Calculated properties

Q: What does ωB97M-V//r2SCAN+rVV10 give for the reaction Mg(NMe2)2* → Mg vacancy + Mg(NMe2)2(g) at a top Mg atom (originally bonded to 5 Cl) on (10-14) facet of MgCl2 (in-plane supercell area: 1.56 nm2) (remark: not checked against measurements)?
A: The etch product desorption energy is 4.34 eV.

Task: estimate the r2SCAN+rVV10 result for the reaction Hf(N2H4)* + 4 Cl* → Hf vacancy + HfCl4(N2H4)(g) at a top Hf atom (originally bonded to 4 O and 3 Cl) on Cl-terminated m-HfO2(-111) (9.2 Cl nm⁻²) (in-plane supercell area: 1.31 nm2) (remark: not checked against measurements; includes the strain of a crowded layer; may include a rearrangement of the surface).
Answer: etch product desorption energy 2.31 eV

Q: What does r2SCAN+rVV10 give for the reaction Al* + 3 F* → AlF3(g) at the added Al atom (originally bonded to 5 F) on α-AlF3(01-12) with one extra AlF3 formula unit (in-plane supercell area: 1.92 nm2) (remark: not checked against measurements)?
A: The etch product desorption energy is 3.51 eV.

Q: What does HSE06-D3(BJ)//r2SCAN+rVV10 give for the reaction Ga(NMe2)3* → Ga vacancy + Ga(NMe2)3(g) at a top Ga atom (originally bonded to 5 F) on GaF3(01-12) at its fivefold site (2.01 nm² cell) (remark: not checked against measurements; a state may be metastable)?
A: The etch product desorption energy is 4.58 eV.

Task: estimate the ωB97M-V//r2SCAN+rVV10 result for the reaction Ga(OiPr)3* → Ga vacancy + Ga(OiPr)3(g) at a top Ga atom (originally bonded to 3 F and 2 O) on fluorinated β-Ga2O3(010), with 11.6 F per nm² (1.37 nm² cell) (remark: not checked against measurements; a state may be metastable; the surface is metastable, as it has a lower form).
Answer: etch product desorption energy 5.78 eV

Q: What does HSE06-D3(BJ)//r2SCAN+rVV10 give for the reaction Co(TMEDA)* + 2 Cl* → CoCl2(TMEDA)(g) (TMEDA = tetramethylethylenediamine) at the added Co atom (originally bonded to 4 Cl) on CoCl2(10-14) slab with one more CoCl2 unit (in-plane supercell area: 1.49 nm2) (remark: not checked against measurements)?
A: The etch product desorption energy is 1.71 eV.

Q: What does HSE06-D3(BJ)//r2SCAN+rVV10 give for the reaction Zn(OiPr)2* + 2 H* (on O) → Zn vacancy holding 2 H + Zn(OiPr)2(g) at a top Zn atom (originally bonded to 3 O) on pristine wurtzite ZnO(10-10) (in-plane supercell area: 1.34 nm2) (remark: not checked against measurements)?
A: The etch product desorption energy is 3.90 eV.

Task: estimate the HSE06-D3(BJ)//r2SCAN+rVV10 result for the reaction Sn(HCOO)* + 3 F* → Sn vacancy + SnF3(HCOO)(g) at a top Sn atom (originally bonded to 5 O and 1 F) on fluorinated rutile SnO2(110) (9.3 F/nm²) (in-plane supercell area: 1.29 nm2) (remark: not checked against measurements; a state may be metastable; sensitive to the slab's thickness).
Answer: etch product desorption energy 5.40 eV

Task: estimate the RPBE//r2SCAN+rVV10 result for the reaction Zr(hfac)* + 3 F* → ZrF3(hfac)(g) at the added Zr atom (originally bonded to 6 F) on β-ZrF4(100) with one added ZrF4 unit (1.54 nm² cell) (remark: not checked against measurements).
Answer: etch product desorption energy -0.26 eV

Task: estimate the HSE06-D3(BJ)//r2SCAN+rVV10 result for the reaction Hf(CH3)* + 3 F* → Hf vacancy + HfF3(CH3)(g) at a top Hf atom (originally bonded to 6 F) on (100) facet of HfF4 (in-plane supercell area: 1.52 nm2) (remark: not checked against measurements).
Answer: etch product desorption energy 3.19 eV

Task: estimate the rev-vdW-DF2//r2SCAN+rVV10 result for the reaction ZrCl4* → Zr vacancy + ZrCl4(g) at a top Zr atom (originally bonded to 6 F) on β-ZrF4(100) slab (in-plane supercell area: 1.54 nm2) (remark: not checked against measurements; a state may be metastable).
Answer: etch product desorption energy 1.45 eV

Q: What does ωB97M-V//r2SCAN+rVV10 give for the reaction La(CH3COO)3* → La vacancy + La(CH3COO)3(g) at a top La atom (originally bonded to 9 F) on LaF3(0001) (1.33 nm² cell) (remark: not checked against measurements)?
A: The etch product desorption energy is 6.70 eV.

Q: What does r2SCAN+rVV10 give for the reaction Mg(CH3)* + F* → Mg vacancy + MgF(CH3)(g) at a top Mg atom (originally bonded to 5 F) on (110) facet of MgF2 (in-plane supercell area: 1.58 nm2) (remark: not checked against measurements; a state may be metastable)?
A: The etch product desorption energy is 4.69 eV.

Task: estimate the HSE06-D3(BJ)//r2SCAN+rVV10 result for the reaction Ca(CH3)* + F* → Ca vacancy + CaF(CH3)(g) at a top Ca atom (originally bonded to 7 F) on (111) facet of CaF2 (in-plane supercell area: 1.52 nm2) (remark: not checked against measurements).
Answer: etch product desorption energy 6.04 eV

Q: What does r2SCAN+rVV10 give for the reaction Al(C2H5)2* + F* → Al vacancy + AlF(C2H5)2(g) at a top Al atom (originally bonded to 4 F and 2 O) on amorphous AlOF (in a rebuilt form of the surface, 1.39 nm² cell) (remark: not checked against measurements; a state may be metastable; one site of one small amorphous model)?
A: The etch product desorption energy is 4.34 eV.

Task: estimate the ωB97M-V//r2SCAN+rVV10 result for the reaction Zn(CH3)2* → Zn(CH3)2(g) at the added Zn atom (originally bonded to 5 F) on ZnF2(110) slab with one more ZnF2 unit (in-plane supercell area: 1.65 nm2) (remark: not checked against measurements; a state may be metastable).
Answer: etch product desorption energy 0.90 eV